Simulation summary

When SrMn3O(PO4)3 (No. 11) is calculated with DFT-HSE06, the calculated smallest direct gap is 2.47 eV.

We ran r2SCAN+U on Na4NiPd3O8 (No. 12) and found that its average Na Bader charge is 0.87 e, its average Ni Bader charge is 1.27 e, its average Pd Bader charge is 1.25 e and its average O Bader charge is -1.06 e.

We ran DFT-r2SCAN on Ag2BeSnS4 (No. 82) and found that its occupied S 3p band centre relative to the VBM is -3.05 eV.

We ran r2SCAN+rVV10 on Rb2CuTaTe4 (No. 70) and found that its mean atomic volume is 36 Å3/atom.